At the r2SCAN with HSE06 band edges level, Na_Ce in ceria (CeO2) [Fm-3m, #225] (μi = μi(pure element) for every species) (remark: not checked against measurements) shows a formation energy with Fermi level in mid gap of 9.77 eV and a most stable charge with Fermi level in mid gap of -3 e.
According to rev-vdW-DF2 with HSE06 band edges, C_In in w-InN (μi = μi(pure element) for every species) (remark: an unsure finite-size correction; not checked against measurements) has a formation energy with Fermi level in mid gap of 2.23 eV and a most stable charge with Fermi level in mid gap of 1 e.
At the r2SCAN with HSE06 band edges level, Cd on Y's site in cubic Y2O3 [Ia-3] (on the 8a site with 6 O neighbours at a mean 2.28 Å, with the pure elements as reservoirs) (remark: not checked against measurements) shows a formation energy with Fermi level in mid gap of 6.80 eV and a most stable charge with Fermi level in mid gap of -1 e.
According to rev-vdW-DF2 with HSE06 band edges, W_Pb in Pb2ZrTiO6 [R3m, #160] (3a site, 9-fold coordinated by O, average neighbour distance 2.77 Å, with elemental reservoirs) (remark: not checked against measurements) has a formation energy with Fermi level in mid gap of 0.16 eV and a most stable charge with Fermi level in mid gap of 4 e.
At the rev-vdW-DF2 with HSE06 band edges level, Mn_i in monoclinic ZrO2 [P21/c, #14] (μi = μi(pure element) for every species) (remark: a lower state may be missing; not checked against measurements) shows a formation energy with Fermi level in mid gap of 0.80 eV and a most stable charge with Fermi level in mid gap of 2 e.
At the HSE06 level, In_Hf in HfSiO4 [I41/amd, #141] (μi = μi(pure element) for every species) (remark: a lower state may be missing; a hybrid suits this metal reservoir poorly; not checked against measurements) shows a formation energy with Fermi level in mid gap of 6.41 eV, a most stable charge with Fermi level in mid gap of -1 e, a formation energy with Fermi level at valence band top (charge +1) of 8.98 eV and a formation energy with Fermi level at valence band top (charge -1) of 10.02 eV.
At the rev-vdW-DF2 with HSE06 band edges level, Ge_In in zinc-blende InP [F-43m, #216] (μi = μi(pure element) for every species) (remark: not checked against measurements) shows a formation energy with Fermi level in mid gap of 0.47 eV and a most stable charge with Fermi level in mid gap of 1 e.
According to HSE06, O_As in zinc-blende AlAs (μi = μi(pure element) for every species) (remark: not checked against measurements) has a formation energy with Fermi level in mid gap of -1.21 eV, a most stable charge with Fermi level in mid gap of 1 e, a formation energy with Fermi level at valence band top (charge +1) of -2.26 eV, a formation energy with Fermi level at valence band top (charge 0) of -0.86 eV and a formation energy with Fermi level at valence band top (charge -1) of 0.55 eV.
According to rev-vdW-DF2 with HSE06 band edges, Li_i in fluorite CaF2 (μi = μi(pure element) for every species) (remark: a lower state may be missing; not checked against measurements) has a formation energy with Fermi level in mid gap of -1.24 eV and a most stable charge with Fermi level in mid gap of 1 e.
According to rev-vdW-DF2 with HSE06 band edges, In on Al's site in Al7BN8 [Cm] (an ordered alloy, on the 4b site with 4 N neighbours at a mean 1.90 Å, with the pure elements as reservoirs) (remark: not checked against measurements) has a formation energy with Fermi level in mid gap of 3.74 eV and a most stable charge with Fermi level in mid gap of 0.00 e.
At the r2SCAN+rVV10 with HSE06 band edges level, Br_Se in 2H-MoSe2 (μi = μi(pure element) for every species) (remark: not checked against measurements) shows a formation energy with Fermi level in mid gap of 1.03 eV and a most stable charge with Fermi level in mid gap of 1 e.
At the HSE06 level, Br on O's site in bixbyite In2O3 [Ia-3] (with the pure elements as reservoirs) (remark: not checked against measurements) shows a formation energy with Fermi level in mid gap of 2.68 eV, a most stable charge with Fermi level in mid gap of 1 e and a formation energy with Fermi level at valence band top (charge +1) of 1.38 eV.